First-principles data

Calculations on Rb2VI5Br [#107] with LDA yield a calculated band gap of 0.00 eV.
Calculations on NiIrGe2 [#14] (-2.25% biaxial strain parallel to (001)) with PBEsol yield an electronic density of states near the Fermi level (within about 0.4 eV) of 0.332 states/eV per atom, an E(ε) − E(0) of 11.05 meV per atom and an avg. in-plane stress (+ = tension) of -5.454 GPa.
Calculations on Sc2S2Se [#166] with SCAN+rVV10 yield a harmonic mean of the directional hole effective masses of 0.942 mₑ.
With rev-vdW-DF2, we obtain for HgGeSe [#156] a V/N of 25.7 Å³/atom.